Computed values

rhombohedral Pd2Sn4Sb [R-3m, #166], neutral missing Sn atom (v_Sn) (4-fold site), 28-atom cell / LAK / density of states within about 0.4 eV of the Fermi energy 0.421 states/eV per atom
Y4BiAsTe2 [P2/m], neutral Bi vacancy, 32-atom cell / DFT-r2SCAN / density of states within about 0.4 eV of the Fermi energy 0.448 states/eV per atom
rhombohedral ordered Zr0.75Ti0.25Se2 [R-3m, #166], In atom occupying a Zr lattice site (In_Zr), 1 in 6 / rVV10 / density of states within about 0.4 eV of the Fermi energy 0.290 states/eV per atom
trigonal SnPtS2Te2 [P3m1, #156], Ga atom occupying a Sn lattice site (Ga_Sn), 25% Ga / HSE12s / density of states within about 0.4 eV of the Fermi energy 0.158 states/eV per atom